[r2SCAN] triclinic GaOPS₃ [P1]: O 2p orbital occupancy per atom = 4.9, centroid of the occupied O 2p PDOS (E_VBM = 0) = -4.25 eV, S 3p orbital occupancy per atom = 4.4, centroid of the occupied S 3p PDOS (E_VBM = 0) = -2.18 eV